compound  space group  system  theory  remark  result
NiSi<sub>2</sub>  Fm-3m  Ru diffusion by exchange with a vacancy, on the Ni sublattice, in a pair with one Ni vacancy  optB86b-vdW on r²SCAN geometries  not checked against measurements; an upper bound; activation energies built on it missed their lab check  barrier to long-range 3D migration 3.70 eV; energy of the highest solute–vacancy exchange transition state above the lowest-energy solute–vacancy pair 3.70 eV
Al<sub>3</sub>Ti  I4/mmm  Os diffusion by exchange with a vacancy, starting from Os_Al + V_Al, lowest-energy pair with Os moved to the Ti site  DFT-r2SCAN  not checked against measurements; activation energies built on it missed their lab check  migration barrier within the (001) plane 1.76 eV; E<sub>m</sub> (3D), upper bound 2.17 eV; energy of the highest solute–vacancy exchange transition state above the lowest-energy solute–vacancy pair 1.76 eV
TaC  Fm-3m  In migration by the vacancy mechanism, on C's site, paired with a vacancy of C  RPBE on r²SCAN geometries  not checked against measurements; activation energies built on it missed their lab check  barrier to long-range 3D migration 2.86 eV; energy of the highest solute–vacancy exchange transition state above the lowest-energy solute–vacancy pair 2.71 eV
Ag  Fm-3m  Ti diffusion by exchange with a vacancy, on the Ag sublattice, in a pair with one Ag vacancy  RPBE on r²SCAN geometries  not checked against measurements  barrier to long-range 3D migration 0.78 eV; energy of the highest solute–vacancy exchange transition state above the lowest-energy solute–vacancy pair 0.78 eV; binding energy of the solute–vacancy pair (positive values mean binding) 0.01 eV
diffusion of the interstitial C in bulk B20 CoSi  -  -  DFT-r2SCAN  this method missed its lab check  E<sub>mig</sub> 0.61 eV
diffusion of the Si vacancy along the (112)[1-10] symmetric tilt grain boundary in C11b WSi2  -  -  DFT-PBEsol  not checked against measurements  migration barrier along [1-10] 1.34 eV; migration barrier along [11-1] 1.88 eV; lowest-direction migration energy relative to bulk 0.67 eV; migration barrier in the easiest direction minus the bulk's, plus the segregation energy -0.71 eV
diffusion of the pair of substitutional P and a vacancy on Rh sites along the Σ5 (310)[001] symmetric tilt grain boundary in CsCl-type RhAl  -  -  DFT-PBEsol  not checked against measurements  migration barrier along [001] 1.94 eV
AlV<sub>2</sub>C  P6<sub>3</sub>/mmc  Ta diffusion by exchange with a vacancy, on the Al sublattice, in a pair with one Al vacancy  optB86b-vdW on r²SCAN geometries  not checked against measurements; activation energies built on it missed their lab check  migration barrier within the (001) plane 1.18 eV; energy of the highest solute–vacancy exchange transition state above the lowest-energy solute–vacancy pair 1.18 eV
CaF<sub>2</sub>  Fm-3m  diffusion of the Zn<sub>Ca</sub>-V<sub>Ca</sub> complex, path: the lowest for long-range travel, charge -2  DFT-PBEsol  not checked against measurements  E<sub>mig</sub> 1.62 eV
Al<sub>3</sub>Ru<sub>2</sub>  I4/mmm  Mn diffusion by exchange with a vacancy, on the Al sublattice, in a pair with one Al vacancy  optB86b-vdW on r²SCAN geometries  not checked against measurements; an upper bound; activation energies built on it missed their lab check  migration barrier within the (001) plane 0.77 eV; E<sub>m</sub> (3D), upper bound 3.18 eV; energy of the highest solute–vacancy exchange transition state above the lowest-energy solute–vacancy pair 0.55 eV
MoSi<sub>2</sub>  I4/mmm  Cd interstitial migration  DFT-r2SCAN  not checked against measurements; a lower, disordered structure isn't counted  migration barrier within the (001) plane 1.18 eV; E<sub>m</sub> (3D), upper bound 3.39 eV
NbN  P-6m2  In interstitial migration  DFT-r2SCAN  not checked against measurements  barrier to long-range 3D migration 2.89 eV; dissolution energy of In at the rate-limiting saddle point (reference: bulk indium) 16.95 eV
diffusion of the interstitial O along the coincidence interface of C54 TiSi2(001) with N-terminated TiN(111)  -  surface unit cell ratio 7:19, rotation angle 4.2°, TiN strain -3.1% and -3.6%, axis convention a < b < c  DFT-r2SCAN  this method missed its lab check; an idealized interface; some host atoms leave their sites in the lowest form  migration barrier along [110] 1.54 eV; E<sub>m</sub> (in-plane, ⊥ [110]) 1.54 eV; lowest-direction migration energy relative to bulk 1.07 eV; migration barrier in the easiest direction minus the bulk's, plus the segregation energy -1.54 eV
theta-Al<sub>2</sub>O<sub>3</sub>  -  Si interstitial migration, path: the lowest for long-range travel along one line, charge 0  DFT-HSE06  not checked against measurements  E<sub>mig</sub> 0.32 eV; migration volume ΔV<sub>m</sub> = ∂E<sub>m</sub>/∂P -0.9 Å^3; dE_m/dε for in-plane biaxial strain, (001) plane (ε > 0 in tension) 43 meV/%; strain sensitivity of the diffusion (migration) barrier, ∂E<sub>m</sub>/∂ε, uniaxial stress along [100], tension positive -7 meV/%
cubic BN  -  S interstitial migration, path: the lowest for long-range travel, charge 0  DFT-HSE06  not checked against measurements  E<sub>mig</sub> 4.89 eV; migration volume ΔV<sub>m</sub> = ∂E<sub>m</sub>/∂P -0.7 Å^3; strain derivative of the migration barrier for biaxial strain in the (001) plane (tensile positive), minimum over orientations -110 meV/%; biaxial strain sensitivity of the activation energy for migration, (001) plane, tension positive, signed maximum over orientations 174 meV/%; minimum strain derivative of the migration barrier over orientations, uniaxial stress along [110] (tensile strain positive) -147 meV/%; max. dE_m/dε over orientations (uniaxial stress ∥ [110], tensile ε > 0) 264 meV/%
diffusion of the interstitial O along the coincidence interface of C54 TiSi2(001) with N-terminated wurtzite AlN(000-1)  -  surface unit cell ratio 4:9, rotation angle 0.1°, AlN strain 2.5% and 1.9%, axis convention a < b < c  RPBE  the same calculation in r2SCAN missed its lab check; an idealized interface  migration barrier along [110] 1.30 eV; E<sub>m</sub> (in-plane, ⊥ [110]) 1.30 eV; lowest-direction migration energy relative to bulk 0.95 eV; migration barrier in the easiest direction minus the bulk's, plus the segregation energy -1.72 eV
TiSi<sub>2</sub>  Cmcm  Li interstitial migration, a < c < b  DFT-r2SCAN  not checked against measurements  migration barrier within the (010) plane 2.19 eV; barrier to long-range 3D migration 2.97 eV; dissolution energy of Li at the rate-limiting saddle point (reference: bulk lithium) 4.21 eV
RhSi  Pnma  K diffusion by exchange with a vacancy, Si-substitutional, in a pair with V_Si, axes chosen so that c > a > b  PBEsol on r²SCAN geometries  not checked against measurements; activation energies built on it missed their lab check  migration energy along [010] 2.23 eV; E<sub>m</sub> (3D), upper bound 3.07 eV; energy of the highest solute–vacancy exchange transition state above the lowest-energy solute–vacancy pair 2.29 eV
diffusion of the Ta vacancy along the Σ7 (21-30) twin boundary in WC-type TaN  -  -  DFT-r2SCAN  not checked against measurements  migration barrier along [0001] 1.60 eV; migration barrier along [4-510] 4.14 eV; lowest-direction migration energy relative to bulk -0.45 eV; migration barrier in the easiest direction minus the bulk's, plus the segregation energy -0.48 eV
Ta  P4<sub>2</sub>/mnm  Ag interstitial migration  RPBE on r²SCAN geometries  not checked against measurements; a lower path may be missing; activation energies built on it missed their lab check  migration energy along [001] 1.08 eV; barrier to long-range 3D migration 1.10 eV
V<sub>2</sub>N  P-31m  Mn interstitial migration  DFT-r2SCAN  not checked against measurements; a lower path may be missing  migration barrier within the (001) plane 1.37 eV; E<sub>m</sub> (3D), upper bound 1.73 eV; dissolution energy of Mn at the rate-limiting saddle point (reference: bulk manganese) 5.54 eV
diffusion of the O self-interstitial along the (-101) twin boundary in monoclinic HfO2  -  defect charge state -2  DFT-PBEsol  the same calculation in r2SCAN missed its lab check; no finite-size charge correction  migration barrier along [-10-1] 1.09 eV
Mo<sub>2</sub>C  Pbcn  Os diffusion by exchange with a vacancy, Mo-site substitution plus Mo vacancy, a < c < b cell convention  optB86b-vdW on r²SCAN geometries  not checked against measurements; activation energies built on it missed their lab check  migration barrier within the (010) plane 2.75 eV; E<sub>m</sub> (3D), upper bound 2.89 eV; energy of the highest solute–vacancy exchange transition state above the lowest-energy solute–vacancy pair 2.48 eV
diffusion of the O self-interstitial along the Σ13 (510)[001] symmetric tilt grain boundary in rock-salt MgO  -  charge -2  DFT-r2SCAN  this method missed its lab check; no finite-size charge correction; a carrier is delocalized, so it depends on the cell's size; not relaxed in its magnetic state; may depend on the cell's width  migration barrier along [1-50] 5.49 eV; lowest-direction migration energy relative to bulk 0.15 eV
diffusion of the interstitial H along the coincidence interface of Si-terminated NiSi2(111) with Ti-terminated TiN(111)  -  matched at 7:12 surface cells, rotated by 10.9°, TiN strained by -2.8% and -2.8%  DFT-PBEsol  the same calculation in r2SCAN missed its lab check; an idealized interface  migration barrier along [-101] 1.03 eV; migration barrier along [1-21] 1.03 eV; lowest-direction migration energy relative to bulk 0.62 eV; migration barrier in the easiest direction minus the bulk's, plus the segregation energy -1.12 eV
TaB<sub>2</sub>  P6/mmm  Re interstitial migration  optB86b-vdW on r²SCAN geometries  not checked against measurements  migration barrier within the (001) plane 3.18 eV; E<sub>m</sub> (3D), upper bound 4.20 eV; dissolution energy of Re at the rate-limiting saddle point (reference: bulk rhenium) 11.39 eV; energy of the true interstitial relative to the lowest-energy configuration, in which it occupies a host site 2.33 eV; migration barrier for purely interstitial diffusion, without occupying a host lattice site 1.44 eV
NbC  Fm-3m  Pd diffusion by exchange with a vacancy, on the C sublattice, in a pair with one C vacancy  DFT-r2SCAN  not checked against measurements; activation energies built on it missed their lab check  barrier to long-range 3D migration 3.07 eV; energy of the highest solute–vacancy exchange transition state above the lowest-energy solute–vacancy pair 2.48 eV
diffusion of the interstitial H along the coincidence interface of NiAl(110) with Si-terminated 3C-SiC(111)  -  domain-matched at 10:14 surface unit cells, 10.9° twist, SiC carrying strains of 1.4% and -0.6%  RPBE  the same calculation in r2SCAN missed its lab check; an idealized interface  migration barrier along [001] 0.59 eV; migration barrier along [1-10] 0.64 eV; lowest-direction migration energy relative to bulk 0.09 eV; migration barrier in the easiest direction minus the bulk's, plus the segregation energy -0.48 eV
diffusion of the pair of substitutional W and a vacancy on Ni sites along the (110) twin boundary in MnP-type NiSi  -  -  DFT-r2SCAN  not checked against measurements  migration barrier along [001] 2.36 eV; migration barrier along [1-10] 2.36 eV; lowest-direction migration energy relative to bulk 0.16 eV; migration barrier in the easiest direction minus the bulk's, plus the segregation energy -0.83 eV
diffusion of the interstitial O along the coincidence interface of tetragonal WSi2(110) with Ti-terminated TiN(111)  -  domain-matched at 4:9 surface unit cells, 0.2° twist, TiN carrying strains of 1.2% and 0.4%  DFT-PBEsol  the same calculation in r2SCAN missed its lab check; an idealized interface  migration barrier along [-111] 1.62 eV; E<sub>m</sub> (in-plane, ⊥ [-111]) 1.62 eV; lowest-direction migration energy relative to bulk 0.66 eV; migration barrier in the easiest direction minus the bulk's, plus the segregation energy -3.07 eV
NbB<sub>2</sub>  P6/mmm  Si interstitial migration  DFT-r2SCAN  not checked against measurements; the ideal crystal is unstable in this method  migration barrier within the (001) plane 3.55 eV; E<sub>m</sub> (3D), upper bound 3.58 eV; dissolution energy of Si at the rate-limiting saddle point (reference: bulk silicon) 11.24 eV; energy of the true interstitial relative to the lowest-energy configuration, in which it occupies a host site 3.01 eV; migration barrier for purely interstitial diffusion, without occupying a host lattice site 0.54 eV
HfC  Fm-3m  Zn diffusion by exchange with a vacancy, on the C sublattice, in a pair with one C vacancy  RPBE on r²SCAN geometries  not checked against measurements; activation energies built on it missed their lab check  barrier to long-range 3D migration 3.48 eV; energy of the highest solute–vacancy exchange transition state above the lowest-energy solute–vacancy pair 1.93 eV